{"compound": "VBO4", "space_group": "I41/amd", "method": "DFT-r2SCAN", "mass density [g cm⁻³]": 4.40, "decomposition energy (negative if stable) [meV atom⁻¹]": 164, "cohesive energy E_c [eV atom⁻¹]": 6.05}
{"compound": "Ag4ZnS3", "space_group": "Pca21", "method": "r2SCAN+rVV10", "mass density [g cm⁻³]": 6.42, "decomposition energy (negative if stable) [meV atom⁻¹]": 13, "cohesive energy E_c [eV atom⁻¹]": 3.26}
{"compound": "OTl₂(0001)", "space_group": "P3̄m1, #164", "method": "r2SCAN+rVV10", "VBM depth below vacuum [eV]": 4.99}
{"compound": "MgNa₂Sc₂Te₅", "space_group": "C2/m, #12", "method": "r2SCAN+rVV10", "incompressibility [GPa]": 40}
{"compound": "chalcopyrite N₂SnZn", "method": "r2SCAN+rVV10", "computed E_g^dir [eV]": 0.37}
{"compound": "O₂P₂Te", "space_group": "Pna2₁, #33", "method": "r2SCAN+rVV10", "mass density [g cm⁻³]": 3.62, "decomposition energy (negative if stable) [meV atom⁻¹]": 96, "cohesive energy E_c [eV atom⁻¹]": 4.17}
{"compound": "Ni₂O₁₂Te₃Y₂", "space_group": "C2/m, #12", "method": "r2SCAN+U", "computed E_g^dir [eV]": 2.78, "bandgap calculated with spin–orbit coupling (SOC) [eV]": 2.67}
{"compound": "DyFeO₃", "space_group": "R3c, #161", "method": "DFT-HSE06", "mean linear thermal expansivity at T = 300 K from fully quasi-harmonic HSE06 phonons [ppm/°C]": 6.3, "fraction of the positive expansion contribution compensated by NTE modes (mode Grüneisen parameter γ_i < 0) at 300 K, calculated with HSE06 [%]": 4}
{"compound": "MgNiPtS₄Zn", "space_group": "P4₂nm, #102", "method": "DFT-r2SCAN", "mass density [g cm⁻³]": 5.04, "decomposition energy (negative if stable) [meV atom⁻¹]": 102, "cohesive energy E_c [eV atom⁻¹]": 3.99}
{"compound": "Ba₂NiO₆Sb", "space_group": "R3̄m, #166", "method": "DFT-r2SCAN", "volume [Å^3/atom]": 14.0}
{"compound": "B₂CoTa", "space_group": "Cmcm, #63", "method": "DFT-r2SCAN", "mass density [g cm⁻³]": 11.61, "cohesive energy E_c [eV atom⁻¹]": 6.87, "total density of states (TDOS) at E_F [per eV per atom]": 0.263}
{"compound": "Sn₂TiW", "space_group": "P3̄m1, #164", "method": "DFT-r2SCAN", "E_form [eV atom⁻¹]": -0.08}
{"compound": "ordered Ba₁.₅Sr₀.₅MgIrO₆(210)", "space_group": "Pn3̄m, #224", "method": "DFT-r2SCAN", "remark": "may be polar", "surface energy σ [J/m2]": 1.31}
{"compound": "Cu₂FP", "space_group": "P1, #1", "method": "r2SCAN+rVV10", "mass density [g cm⁻³]": 5.55, "decomposition energy (negative if stable) [meV atom⁻¹]": 72, "cohesive energy E_c [eV atom⁻¹]": 4.02, "total density of states (TDOS) at E_F [per eV per atom]": 0.26}
{"compound": "FeMnO₃", "space_group": "Cc, #9", "method": "r2SCAN+U", "computed band gap [eV]": 1.32}
{"compound": "Sn2MoTe5", "space_group": "P-1", "method": "r2SCAN+rVV10", "mass density [g cm⁻³]": 6.73, "decomposition energy (negative if stable) [meV atom⁻¹]": 17, "cohesive energy E_c [eV atom⁻¹]": 3.43, "total density of states (TDOS) at E_F [per eV per atom]": 0.34}
{"compound": "Ni₃O₅Sn", "space_group": "C2, #5", "method": "r2SCAN+U+rVV10", "E_form [eV atom⁻¹]": -1.40}
{"compound": "NbO(PO4)", "space_group": "Pnma", "system": "(011) surface", "method": "DFT-r2SCAN", "surface energy σ [J/m2]": 0.91}
{"compound": "CdCs₂O₄Pb(100)", "space_group": "I4̄, #82", "method": "DFT-r2SCAN", "VBM depth below vacuum [eV]": 5.53}
{"compound": "IrOsTi₃", "space_group": "P4/mmm, #123", "method": "r2SCAN+DMFT at 600 K with a fixed double counting, paramagnetic", "DMFT gap in the paramagnetic phase [eV]": 0.0}
{"compound": "F₂S", "space_group": "P4₂/mnm, #136", "method": "r2SCAN+rVV10", "computed band gap [eV]": 1.16}
{"compound": "ZrMnP2S", "space_group": "C2/m", "method": "r2SCAN+rVV10", "computed band gap [eV]": 0.00}
{"compound": "Ru₃W", "space_group": "P6₃/mmc, #194", "method": "isotropic Eliashberg theory in r2SCAN", "isotropic Eliashberg T_c (r2SCAN) [K]": 9.2}
{"compound": "NScTi₂(100)", "space_group": "Cmmm, #65", "method": "DFT-r2SCAN", "surface energy σ [J/m2]": 1.66}